* HfTi<sub>3</sub>Si<sub>2</sub>C<sub>6</sub> [No. 156], ε<sub>biax</sub> = +0.75% in the (0001) plane: GGA-PBEsol (remark: doubtful) static dielectric constant ε<sub>0</sub> 24.7
* Mg<sub>2</sub>C<sub>3</sub> [No. 58]: r²SCAN static dielectric constant ε<sub>0</sub> 10.2
* Li<sub>2</sub>MgZnN<sub>2</sub> [No. 160], +4.5% shear deformation between [11-20] and [1-100]: r2SCAN+D4 static dielectric constant ε<sub>0</sub> 11.9
* Ba<sub>2</sub>MgF<sub>6</sub> [No. 139], ε<sub>biax</sub> = +0.75% in the (001) plane: GGA-PBEsol static dielectric constant ε<sub>0</sub> 17.4
* NaLiSc<sub>2</sub>Se<sub>4</sub> [No. 82]: r²SCAN static dielectric constant ε<sub>0</sub> 7.3
* beta-Si<sub>3</sub>N<sub>4</sub> [No. 176], ε_[11-20] = -2.25%, uniaxial: r²SCAN static dielectric constant ε<sub>0</sub> 7.7 [experiment: unstrained Si3N4 (P63/m): static permittivity 7.9 (ceramic, hot-pressed, at 10 GHz)]
* RbNaTl2BrCl3 [Pm]: GGA-PBEsol static dielectric constant ε<sub>0</sub> 11.8
* MgZn4Te5 [I-4m2]: GGA-PBEsol static dielectric constant ε<sub>0</sub> 10.8
* RbTlHgS<sub>2</sub> [No. 13]: r²SCAN static dielectric constant ε<sub>0</sub> 9.5
* InGaAlPAs2 [Cm]: r²SCAN static dielectric constant ε<sub>0</sub> 12.2
* Ag<sub>2</sub>AlF<sub>5</sub> [No. 71]: GGA-PBEsol static dielectric constant ε<sub>0</sub> 7.8
* MgZn3SSe3 [Pmm2]: r²SCAN static dielectric constant ε<sub>0</sub> 8.6
* β-CuCNS [No. 186], +1.8% shear deformation between [0001] and [1-100]: GGA-PBEsol static dielectric constant ε<sub>0</sub> 5.7
* LuNbO<sub>4</sub> [No. 13]: r²SCAN static dielectric constant ε<sub>0</sub> 17.7 [experiment: LuNbO4 (C2/c): static permittivity 17.4 (ceramic, microwave frequency (GHz))]
* CsGaSe<sub>2</sub> [No. 15]: r²SCAN static dielectric constant ε<sub>0</sub> 8.2
* Cs<sub>2</sub>SiAsP [No. 46]: r²SCAN static dielectric constant ε<sub>0</sub> 9.5